{"compound": "Sc2CoGa", "space_group": "P4/mmm", "system": "neutral Ga vacancy, 32-atom cell", "method": "r2SCAN+rVV10", "density of states within about 0.4 eV of the Fermi level [states/eV per atom]": 0.459, "spin polarisation near the Fermi level [%]": 18.33, "net spin moment of the cell [μB]": 5.829, "largest spin moment on one atom [μB]": 1.523}
{"compound": "rhombohedral Mn3CoSi4", "space_group": "R3, no. 146", "system": "substitutional Zn on the Co site (ZnCo), 1 out of 4", "method": "r²SCAN", "density of states within about 0.4 eV of the Fermi level [states/eV per atom]": 0.461, "spin polarisation near the Fermi level [%]": -42.93, "net spin moment of the cell [μB]": 22, "largest spin moment on one atom [μB]": 2.338}
{"compound": "orthorhombic Ta2NbWS8", "space_group": "Pmm2, no. 25", "system": "neutral W on the Ta site (WTa) (site 2 of 2), 24-atom host supercell", "method": "LDA", "density of states within about 0.4 eV of the Fermi level [states/eV per atom]": 0.527}
{"compound": "monoclinic Y2GaSn2", "space_group": "C2/m, no. 12", "method": "HSE06", "density of states within about 0.4 eV of the Fermi level [states/eV per atom]": 0.418}
{"compound": "CoTe", "space_group": "P4/nmm", "system": "Fe substituting for Co, 1 in 16", "method": "r2SCAN+rVV10", "density of states within about 0.4 eV of the Fermi level [states/eV per atom]": 0.715, "spin polarisation near the Fermi level [%]": -19.69, "net spin moment of the cell [μB]": 30.2, "largest spin moment on one atom [μB]": 3.014}
{"compound": "monoclinic Y6CoCu5", "space_group": "C2/m, no. 12", "system": "substitutional Au on the Cu site (AuCu) (site 2 of 3), 1 out of 10", "method": "BEEF-vdW", "density of states within about 0.4 eV of the Fermi level [states/eV per atom]": 0.755}
{"compound": "trigonal Ti2Co4Al3", "space_group": "P-3m1, no. 164", "system": "neutral Ti on the Co site (TiCo) (8-fold site), 36-atom host supercell", "method": "r2SCAN+rVV10", "density of states within about 0.4 eV of the Fermi level [states/eV per atom]": 0.425, "spin polarisation near the Fermi level [%]": 33.38, "net spin moment of the cell [μB]": 16.35, "largest spin moment on one atom [μB]": 1.299}
{"compound": "rhombohedral Hf5NbN6", "space_group": "R32, no. 155", "system": "neutral Hf on the Nb site (HfNb), 48-atom host supercell", "method": "MS-B86bl", "density of states within about 0.4 eV of the Fermi level [states/eV per atom]": 0.267}
{"compound": "ScV2Ga4", "space_group": "I4/mmm", "system": "neutral Sc-on-V antisite, 28-atom cell", "method": "LDA", "density of states within about 0.4 eV of the Fermi level [states/eV per atom]": 0.623, "net spin moment of the cell [μB]": 0.000, "largest spin moment on one atom [μB]": 0.000}
{"compound": "rhombohedral Hf2GaAl3", "space_group": "R-3m, no. 166", "method": "HSE06", "density of states within about 0.4 eV of the Fermi level [states/eV per atom]": 0.251}
{"compound": "Zr2FeAl3", "space_group": "R-3m", "system": "Hf substituting for Zr, 1 in 8", "method": "r²SCAN", "density of states within about 0.4 eV of the Fermi level [states/eV per atom]": 0.705, "spin polarisation near the Fermi level [%]": 6.62, "net spin moment of the cell [μB]": 6.669, "largest spin moment on one atom [μB]": 2.632}
{"compound": "cubic ScMoCr4", "space_group": "F-43m, no. 216", "method": "rMS-RPBEl", "density of states within about 0.4 eV of the Fermi level [states/eV per atom]": 0.711}
{"compound": "cubic Pt3Au", "space_group": "Pm-3m, no. 221", "method": "r²SCAN", "density of states within about 0.4 eV of the Fermi level [states/eV per atom]": 1.033}
{"compound": "hexagonal LaPd6Si4", "space_group": "P-6m2, no. 187", "system": "substitutional Sn on the Si site (SnSi) (9-fold site), 1 out of 12", "method": "sX-LDA", "density of states within about 0.4 eV of the Fermi level [states/eV per atom]": 0.403}
{"compound": "Sc5SbTe5", "space_group": "P-1", "system": "neutral Sc vacancy (site 3 of 3), 33-atom cell", "method": "r²SCAN", "density of states within about 0.4 eV of the Fermi level [states/eV per atom]": 0.322}
{"compound": "tetragonal ZrTi2TaGe2", "space_group": "P4mm, no. 99", "method": "rev-vdW-DF2", "density of states within about 0.4 eV of the Fermi level [states/eV per atom]": 0.708}
{"compound": "Ta2Co3Sn", "space_group": "P63/mmc", "method": "r2SCAN+rVV10", "density of states within about 0.4 eV of the Fermi level [states/eV per atom]": 1.104}
{"compound": "monoclinic CrWN2", "space_group": "Cm, no. 8", "system": "substitutional P on the N site (PN) (site 2 of 2), 1 out of 16", "method": "r²SCAN", "density of states within about 0.4 eV of the Fermi level [states/eV per atom]": 0.368, "spin polarisation near the Fermi level [%]": 6.31, "net spin moment of the cell [μB]": 0.803, "largest spin moment on one atom [μB]": 2.905}
{"compound": "cubic Pt7Ge", "space_group": "Fm-3m, no. 225", "system": "neutral Pt on the Ge site (PtGe), 32-atom host supercell", "method": "HSE06", "density of states within about 0.4 eV of the Fermi level [states/eV per atom]": 0.911}
{"compound": "RhPdCu6", "space_group": "P4/mmm", "system": "neutral Pd vacancy, 32-atom cell", "method": "r²SCAN", "density of states within about 0.4 eV of the Fermi level [states/eV per atom]": 0.641}
{"compound": "hexagonal NbMo3C2N2", "space_group": "P-6m2, no. 187", "method": "PBEsol", "density of states within about 0.4 eV of the Fermi level [states/eV per atom]": 0.262}
{"compound": "tetragonal HfZr4C2N3", "space_group": "I4mm, no. 107", "system": "substitutional Ti on the Zr site (TiZr) (site 3 of 4), 1 out of 20", "method": "PBEsol", "density of states within about 0.4 eV of the Fermi level [states/eV per atom]": 0.267}
{"compound": "WPt2Cu", "space_group": "Cmmm", "method": "AM05", "density of states within about 0.4 eV of the Fermi level [states/eV per atom]": 0.496}
{"compound": "rhombohedral Ca2Rh3Al", "space_group": "R-3m, no. 166", "system": "substitutional In on the Al site (InAl), 1 out of 4", "method": "MS-B86bl", "density of states within about 0.4 eV of the Fermi level [states/eV per atom]": 0.653}
{"compound": "tetragonal Nb2CuSn", "space_group": "P4/mmm, no. 123", "system": "neutral vacancy on the Nb sublattice (VNb), 32-atom host supercell", "method": "HSE06", "density of states within about 0.4 eV of the Fermi level [states/eV per atom]": 0.380}
{"compound": "TiMoAlC", "space_group": "P63mc", "method": "optB88-vdW", "density of states within about 0.4 eV of the Fermi level [states/eV per atom]": 0.442}
{"compound": "monoclinic CoPt3Ni2Al6", "space_group": "C2/m, no. 12", "system": "substitutional Ge on the Al site (GeAl) (next to 2 Co, 2 Ni and 4 Pt), 1 out of 12", "method": "r²SCAN", "remark": "not the ground state", "density of states within about 0.4 eV of the Fermi level [states/eV per atom]": 0.343, "spin polarisation near the Fermi level [%]": -7.36, "net spin moment of the cell [μB]": 3.064, "largest spin moment on one atom [μB]": 1.471}
{"compound": "trigonal Ta2Nb2CN3", "space_group": "P-3m1, no. 164", "method": "r2SCAN+SOC", "density of states within about 0.4 eV of the Fermi level [states/eV per atom]": 0.360}
{"compound": "tetragonal Mg12Sc", "space_group": "I4/mmm, no. 139", "method": "HSE06", "density of states within about 0.4 eV of the Fermi level [states/eV per atom]": 0.391}
{"compound": "L21 VNi2Al", "system": "substitutional Sn on the Al site (Sn(Al)), 1 out of 8", "method": "GAM", "density of states within about 0.4 eV of the Fermi level [states/eV per atom]": 1.160}
{"compound": "Mg2MnIr5B2", "space_group": "P4/mbm", "system": "neutral Ir-on-Mn antisite, 40-atom cell", "method": "PBEsol", "remark": "not the ground state", "density of states within about 0.4 eV of the Fermi level [states/eV per atom]": 0.411, "spin polarisation near the Fermi level [%]": 33.63, "net spin moment of the cell [μB]": 7.593, "largest spin moment on one atom [μB]": 2.922}
{"compound": "TaSn4Se10", "space_group": "P-3m1", "system": "As substituting for Se (site 2 of 5), 1 in 30", "method": "rVV10", "density of states within about 0.4 eV of the Fermi level [states/eV per atom]": 0.356}